Calculated properties

r²SCAN gives Ag6Pb6Au2BiSb (Amm2, no. 38) a volume of 25 Å³/atom.